First-principles data

| compound | case | theory | charge on each chlorine atom by Hirshfeld partitioning [e] | Hirshfeld charge on each CH<sub>2</sub> group [e] | Hirshfeld spin population ρ<sub>spin</sub> of each Cl | Hirshfeld spin per CH<sub>2</sub> unit |
|---|---|---|---|---|---|---|
| gaseous CH2ClCH2Cl⁺ | doublet, cation of: 1,2-dichloroethane | ωB97X-D3(BJ) | 0.29 | 0.21 | 0.49 | 0.01 |